Simulation summary

RhCu7 (Fm-3m), +2% biaxial strain in the (001) plane / DFT-r2SCAN / density: 9.529 g/cm³ / mean distance to the nearest neighbour: 2.545 Å / shortest distance from Rh to its first shell of neighbours: 2.545 Å / longest distance from Rh to its first shell of neighbours: 2.608 Å / strain normal to the (001) plane: -3.002 %